PET-OMAD-S (machine-learned potential) gives a neutral vacancy on the Pt sublattice (V_{Pt}) (site 1 of 4) in Ca2P3Pt7Zn [I-4m2] (26 atoms per supercell, pure elements as reference) a defect formation enthalpy ΔHf of 1.26 eV.
r2SCAN+SOC predicts that Ga on the B site (Ga_{B}) (site 1 of 3) in hP12-B2W (3.12% Ga substitution) has a density of states N(E) averaged over approximately EF ± 0.4 eV of 0.266 states/eV per atom.
vdW-DF3-opt2 gives a (0001)-oriented surface of MoPd3Pt3 [P6_3/m] (d_slab = 6.7 Å) a density of states N(E) averaged over approximately EF ± 0.2 eV of 0.840 states/eV per atom.
HSE06+D3(BJ) gives S4Te2VZr2 [Cm] a density of states N(E) averaged over approximately EF ± 0.4 eV of 0.222 states/eV per atom, a spin polarisation of the electronic states near the Fermi level of 32.09 % and a largest single-site spin moment (m_max) of 1.733 μB.
rev-vdW-DF2 predicts that HfSSe3Ta [Pm] has a ΔHf of -1.14 eV/atom.
HSE gives Sc2Pt7RhIn6 [Pm] a computed E_gap of 0.00 eV.
TM predicts that Li on the Hg site (Li_{Hg}) (site 2 of 2) in ordered Cd0.5Hg0.5Te [P3m1] (1 out of 8) (remark: doubtful: it includes the strain energy of another functional's geometry) has a substitutional energy of -1.07 eV.
GGA-PBEsol gives a (100)-oriented surface of ordered Ga0.2Al0.8P0.2Sb0.8 [Imm2] (d_slab = 6.4 Å) (remark: doubtful: the gap is so narrow that the bands may be crossed or inverted) a computed smallest valence-to-conduction band gap at the same k-point of 0.254 eV.
HSE gives the (010) surface of Ag5Cu [Amm2] (7.0 Å film) (remark: doubtful: it includes the strain energy of another functional's geometry) a specific surface energy of 0.93 J/m^2.
HISS gives a (010)-oriented surface of TaW3 [Immm] (d_slab = 6.7 Å) (remark: doubtful: it includes the strain energy of another functional's geometry) a specific surface energy of 3.97 J/m^2.
GGA-PBEsol gives a (11-20)-oriented surface of MgPbSe3Sn [P3m1] (d_slab = 10.3 Å) an E_vac − E_VBM of 4.44 eV.
optB86b-vdW+SOC predicts that Fe2MnNZn [P4/mmm] has a computed E_gap of 0.00 eV.
HSE predicts that a (010)-oriented surface of Pb4Se4SnTe [Cm] (d_slab = 8.7 Å) has an electron affinity (EA) of 3.38 eV.
vdW-DF3-opt1 predicts that Au on the Cu site (Au_{Cu}) (site 2 of 2) in γ′-AlCu3 (1 out of 24) (remark: doubtful: it includes the strain energy of another functional's geometry) has a substitutional energy of -0.04 eV.
GGA-PBEsol gives a neutral interstitial N atom (N_{i}) in Au4In [C2/m] (cell size N_atoms = 30) a density of states N(E) averaged over approximately EF ± 0.4 eV of 0.297 states/eV per atom.
GGA-PBEsol predicts that CdSSe2Zn2 [I-4m2] (remark: without LO-TO splitting) has an ω_max(Γ) of 283 1/cm.